Calculations on the (110) surface of Ba3Y2Si3O12 (space group Ia-3d) with r2SCAN yield an ionization energy of 5.0 eV.
With r2SCAN+rVV10, we obtain for the HfRuTe(110) surface (space group F-43m) an ionization energy of 3.9 eV.
Calculations on the (100) surface of Hf2Ta2O9 (space group Ima2) with r2SCAN yield an ionization energy of 9.5 eV.
With r2SCAN, we obtain for the orthorhombic SiS2(110) surface an ionization energy of 6.5 eV.
Calculations on the TlLaO2(0001) surface (space group R-3m) with r2SCAN yield an ionization energy of 5.1 eV.
Calculations on the InAl(BO3)2(10-14) surface (space group R-3) with r2SCAN yield an ionization energy of 7.5 eV.
Calculations on the (001) surface of Cs2Ni5Al2O6(AsO4)2 (space group P-1) with r2SCAN+U+rVV10 yield an ionization energy of 3.2 eV.
With r2SCAN+rVV10, we obtain for the Pb2InTe2Br(010) surface (space group Cmcm) an ionization energy of 3.8 eV.
With r2SCAN, we obtain for the ZrSn3O8(20-1) surface (space group P2/m) an ionization energy of 7.7 eV.
When PbTiO3 (P4mm) is measured, the ionisation energy is 6.9 eV (valence band maximum relative to vacuum). With r2SCAN, we obtain for the PX-phase PbTiO3(110) surface an ionization energy of 5.3 eV.
Calculations on the Hg4Ge23(110) surface (space group Pm-3n) with r2SCAN yield an ionization energy of 5.0 eV.
Calculations on the Ba2Y3Ge4(010) surface (space group Pnma) with r2SCAN yield an ionization energy of 3.6 eV.
With r2SCAN, we obtain for the KNH2(001) surface (space group P2_1/m) an ionization energy of 4.0 eV.
With r2SCAN, we obtain for the (100) surface of Li3TaSe4 (space group I-43m) an ionization energy of 5.7 eV.
Calculations on the (001) surface of BaSr11Fe8O24 (space group C2/m) with r2SCAN+U yield an ionization energy of 4.2 eV.
With r2SCAN, we obtain for the (20-3) surface of Y6Mg6N4Se7Br2F2 (space group C2/m) an ionization energy of 4.8 eV.
Calculations on the CaMgS2(10-14) surface (space group R-3m) with r2SCAN yield an ionization energy of 5.3 eV.
Calculations on the CsScO2(001) surface (space group P4/nmm) with r2SCAN+rVV10 yield an ionization energy of 3.1 eV.
With r2SCAN, we obtain for the ZnSn2O5(110) surface (space group Cmcm) an ionization energy of 6.5 eV.
With r2SCAN+rVV10, we obtain for the (10-3) surface of (CO2)2(SO3) (space group P2_1) an ionization energy of 8.6 eV.
Calculations on the (0001) surface of tuite (Ca3(PO4)2) with r2SCAN yield an ionization energy of 4.9 eV.
Calculations on the CuNbS3(001) surface (space group Pnma) with r2SCAN yield an ionization energy of 5.7 eV.
With r2SCAN, we obtain for the (101) surface of Li2Sr3Al2ON4 (space group P21/c) an ionization energy of 2.9 eV.
With r2SCAN, we obtain for the Rb2WO4(001) surface (space group C2/m) an ionization energy of 6.7 eV.
Calculations on the K2S2O7(100) surface (space group C2/c) with r2SCAN yield an ionization energy of 6.9 eV.
Calculations on the Ir(HF2)3(100) surface (space group Im-3) with r2SCAN+rVV10 yield an ionization energy of 7.0 eV.
With r2SCAN, we obtain for the eta-AlF3(100) surface an ionization energy of 10.2 eV.
With r2SCAN+rVV10, we obtain for the YInO2(10-17) surface (space group R-3m) an ionization energy of 3.8 eV.
When MoO3 (Pnma) is measured, the ionisation energy is 9.5 eV. Calculations on the MoO3(001) surface (space group P2_1/c) with r2SCAN+U+rVV10 yield an ionization energy of 8.2 eV.
Calculations on the (101) surface of Ca2ZnGe2O7 (space group P-421m) with r2SCAN yield an ionization energy of 6.2 eV.
With r2SCAN+rVV10, we obtain for the PbP2N4(110) surface (space group Pna2_1) an ionization energy of 4.9 eV.
With r2SCAN, we obtain for the (11-20) surface of InNbO3 (space group R3m) an ionization energy of 4.3 eV.